Computed values

BPSG dielectric containing three boron and two phosphorus atoms per 14 silicon atoms (represented by Si28B6P4O75), reaction Si-O + NH3 → Si-NH2 + H-O of one molecule with one Si-O bond, for one representative 1.61 Å Si–O bond, attacked Si coordinated by 4 O, leaving O by 2 Si, Si–O–Si angle 150° / r2SCAN+rVV10 (remark: the glass is a bond-switching model; other bonds change too) / ΔZPE of the pre-reaction complex (vs. free molecule + bare glass): 0.17 eV